Calculated properties

Within DFT-HSE06, chalcopyrite cadmium tin diphosphide (-2% biaxial strain in the (100) plane) is found to have a calculated lowest direct band-gap energy E_dir of 1.254 eV, a directionally averaged hole effective mass (harmonic mean) of 0.189 m_0, a strain energy of 6.243 meV/atom and an average in-plane stress (tensile positive) of -1.904 GPa. Experimentally, unstrained CdSnP2 (chalcopyrite, I-42d) has a band gap of 1.17 eV.
Within DFT-PBEsol, Zr6CN4O in C2 is found to have a calculated band gap of 0.0 eV.
Within DFT-r2SCAN, Au7Zr in Fm-3m is found to have a bulk elastic modulus of 149 GPa.
C2H8CdI2N4O2 in P21/c was studied in SG4, where its directionally averaged hole effective mass (harmonic mean) equals 2.291 m_0.
Within MVS, PbTl2HgBr4 in C2/m is found to have a directionally averaged hole effective mass (harmonic mean) of 0.478 m_0.
Ta2MoS4Te2 in P3m1 was studied in GAM, where its density of electronic states g(E) within roughly 0.2 eV on either side of the Fermi level equals 0.695 states/eV per atom.
Mn2Ge in P63/mmc (-3% uniaxial strain along [0001], other dimensions held) was studied in PBEsol+DMFT, where its maximum dynamically screened moment of a d shell in the paramagnetic state equals 2.481 μ_B and its maximum instantaneous local moment of a d shell equals 2.909 μ_B.
KInBiH in P3m1 was studied in rev-vdW-DF2, where its volume per atom equals 29 Å^3/atom.
SnGaFe6 in P-6m2 (on the lattice of Fe6GaGe) was studied in PBEsol+DMFT, where its maximum dynamically screened moment of a d shell in the paramagnetic state equals 1.561 μ_B, its maximum instantaneous local moment of a d shell equals 2.214 μ_B and its mass enhancement m*/m equals 4.034.
Within HSE06+D3(BJ), Hf3SSeTe4 in P3m1 (at 2 GPa) is found to have a density of electronic states g(E) within roughly 0.2 eV on either side of the Fermi level of 0.113 states/eV per atom.
Within DFT-r2SCAN, Ga2In3As3Sb2 in Imm2 (-1.5% uniaxial strain along [010]) is found to have a strain energy of 1.646 meV/atom and a σ (uniaxial, tension positive) of -1.206 GPa.
Within MS-PBEl, MnSrBaO4 in I4mm is found to have a net magnetic moment μ of 0.0 μB/atom.